CuAl2-type dimolybdenum boride by rSCAN -> DOS within ~0.2 eV of EF 0.657 states/eV per atom
Au3Al (I4/mmm, tetragonal) by r²SCAN-L -> DOS within ~0.2 eV of EF 0.317 states/eV per atom, average Fermi velocity 10.38 10⁵ m/s
Ru5Rh3 (Im-3m, cubic), same cell size and shape as Ru5Co3 by hybrid DFT (HSE06) -> DOS within ~0.2 eV of EF 0.817 states/eV per atom, spin polarization around the Fermi energy -12.51 %, largest single-site spin moment (m_max) 1.743 μ_B
La2NiCuSi4 (Amm2, orthorhombic), (001) biaxial strain, ε = +1.2% by DFT (r2SCAN) -> DOS within ~0.2 eV of EF 0.273 states/eV per atom, strain energy per atom 2.886 meV per atom, average in-plane stress (tensile positive) 2.057 GPa
Sn2Si4GeC (Pm, monoclinic), external pressure of 6 GPa by revTPSS -> DOS within ~0.2 eV of EF 0.129 states/eV per atom
Cs3OsO4 (I4/mmm) by SCAN -> DOS within ~0.2 eV of EF 0.656 states/eV per atom, spin polarization around the Fermi energy 100 %, largest single-site spin moment (m_max) 0.657 μ_B
PbGe3 (P-4m2, tetragonal), (110) biaxial strain, ε = -1% by BLYP -> DOS within ~0.2 eV of EF 0.186 states/eV per atom, average Fermi velocity 5.720 10⁵ m/s, strain energy per atom 1.044 meV per atom, average in-plane stress (tensile positive) -0.612 GPa
Ti2Ag (Cmmm, orthorhombic) by DFT (LDA) -> DOS within ~0.2 eV of EF 1.815 states/eV per atom, largest single-site spin moment (m_max) 0.000 μ_B
KCo2S2 (I4/mmm, tetragonal) by MS-PBEl -> DOS within ~0.2 eV of EF 0.501 states/eV per atom, spin polarization around the Fermi energy -5.41 %, largest single-site spin moment (m_max) 2.102 μ_B
FePt6Ni (P4/mmm), +2% biaxial strain in the (001) plane by SCAN+rVV10 -> DOS within ~0.2 eV of EF 0.849 states/eV per atom, spin polarization around the Fermi energy -12.34 %, largest single-site spin moment (m_max) 3.513 μ_B
Ga4NPSb2 (R3m) by revTPSS -> DOS within ~0.2 eV of EF 0.139 states/eV per atom
hafnium lead carbide MAX phase by DFT (r2SCAN) -> DOS within ~0.2 eV of EF 0.359 states/eV per atom
Ni4Co2AuIn3 (Pm, monoclinic), (001) biaxial strain, ε = +1.5% by DFT (LDA) -> DOS within ~0.2 eV of EF 1.213 states/eV per atom, spin polarization around the Fermi energy -53.94 %, largest single-site spin moment (m_max) 1.671 μ_B
In4BN4As (R3m, rhombohedral) by hybrid DFT (HSE06) -> DOS within ~0.2 eV of EF 0.099 states/eV per atom
Ti2FeN (R-3m) by DFT (PBEsol) -> DOS within ~0.2 eV of EF 0.558 states/eV per atom, average Fermi velocity 2.750 10⁵ m/s, spin polarization around the Fermi energy 9.45 %, G_VRH 77.51 GPa, polycrystalline Young's modulus (Hill) 204.7 GPa, second-order elastic constant C11 393.9 GPa
Ti4W5 (I4/mmm, tetragonal), +3.6% [100] uniaxial strain by DFT (r2SCAN) -> DOS within ~0.2 eV of EF 1.141 states/eV per atom, strain energy per atom 11.42 meV per atom, applied uniaxial stress (σ > 0 for tension) 6.443 GPa